Computed values

Calculations on the saddle point for C migration into the Al-terminated (100) surface of NiAl (C areal density 1.5 nm⁻², path endpoints: lowest-energy subsurface sites ≤ 2.15 Å and 2.15–4.3 Å deep) with rev-vdW-DF2 yield a max. host atom displacement of 0.48 Å and a deformation energy E_def of the host lattice of 1.18 eV. Calculations on the Mo/Si-terminated tetragonal MoSi₂(110) surface with subsurface interstitial H (adsorbate density 9.3 H nm⁻² (5/cell), lowest-energy subsurface position of the weakest-bound atom for depths down to 2.15 Å, remaining adsorbates on the surface) with rev-vdW-DF2 yield a Δr_max of the host atoms (due to all H in the cell) of 0.54 Å and a total strain energy of the substrate in the simulation cell, arising from all its H atoms of 0.68 eV.